Crystal  Symmetry  Functional  Remark  Mixing enthalpy with respect to I4/m Sr2ScVO6 and I4/m Ca2ScVO6 [meV atom⁻¹]
tetragonal SrCaScVO6  #82  PBEsol  doubtful: the cell and its end members may not have kept one structure  3.748